single copper adatom on copper (111) with iridium on a quarter of the top-layer lattice sites by DFT-PBEsol (remark: not checked against measurements; the added element's arrangement is assumed) -> lowest hopping diffusion barrier 0.293 eV
single Co adatom on Mo(110) covered by one pseudomorphic Pd layer by DFT-PBEsol (remark: not checked against measurements; the added element's arrangement is assumed) -> lowest hopping diffusion barrier 0.484 eV
single Mo adatom on Ru(0001) covered by one pseudomorphic Ir layer by r2SCAN+rVV10 (remark: not checked against measurements; the added element's arrangement is assumed) -> lowest hopping diffusion barrier 0.612 eV
a single W adatom on W(110) with Si in a quarter of its top layer by r2SCAN+rVV10 (remark: not checked against measurements; the added element's arrangement is assumed) -> lowest hopping diffusion barrier 1.438 eV, exchange diffusion barrier with a surface atom 0.566 eV
single ruthenium adatom on Ta(110) whose surface layer is a quarter Pd by RPBE (remark: not checked against measurements; the added element's arrangement is assumed) -> lowest hopping diffusion barrier 1.123 eV, exchange diffusion barrier with a surface atom 1.012 eV
a single Cu adatom on Si(100)-(2×1), with one Cl on each dimer atom by r2SCAN+rVV10 (remark: this method missed its lab check on barriers; the adatom is metastable, as it's lower once it enters or rearranges the surface; may depend on the cell and k-mesh) -> lowest hopping diffusion barrier 0.239 eV